According to hybrid DFT (HSE06), F on O's site next to interstitial H in θ-Al2O3 (C2/m) (charge -1, spin 1/2, on the O site with 3 Al at a mean 1.83 Å, about C1 symmetry, nucleus: F with 3 Al at 1.88 to 2.02 Å and 1 H at 2.05 Å, part of the defect, 1.93 Å from the atom with the most spin) (remark: this charge is never the stable one; in a test radical the isotropic part was over 25% off the all-electron value) has a ¹⁹F principal hyperfine coupling constant (smallest in magnitude) of 809 MHz, an intermediate-magnitude principal value of the ¹⁹F hyperfine tensor of 815 MHz, a largest-magnitude principal value of the ¹⁹F hyperfine tensor of 967 MHz and a core spin-polarization component of the ¹⁹F isotropic HFCC of -16.6 MHz.